First-principles data

With r²SCAN+rVV10, we obtain for TiNa4Se4 in #15 an average Bader volume per Na atom of 10.0 Å^3, an average Bader volume per Ti atom of 11.1 Å^3 and an average Bader volume per Se atom of 43.1 Å^3.

With r²SCAN+rVV10, we obtain for C22H30MnN12O8 in P-1 an average Bader volume per Mn atom of 10.2 Å^3, an average Bader volume per C atom of 8.8 Å^3, an average Bader volume per O atom of 18.0 Å^3, an average Bader volume per N atom of 12.8 Å^3 and an average Bader volume per H atom of 5.1 Å^3.

With r²SCAN, we obtain for Rh2Mg2Ge in #71 an average Bader volume per Mg atom of 6.2 Å^3, an average Bader volume per Rh atom of 26.7 Å^3 and an average Bader volume per Ge atom of 18.2 Å^3.

With r²SCAN, we obtain for CrTaSi in #189 an average Bader volume per Ta atom of 14.0 Å^3, an average Bader volume per Cr atom of 11.5 Å^3 and an average Bader volume per Si atom of 15.7 Å^3.